Simulation summary

Crystal	Symmetry	Theory	Result
Cs2TcCl5F	I4mm	r2SCAN+rVV10	mean electron mass 41.00 m_e
Ca2BiF	P4/nmm	HSE06 hybrid DFT	calculated band gap 1.5 eV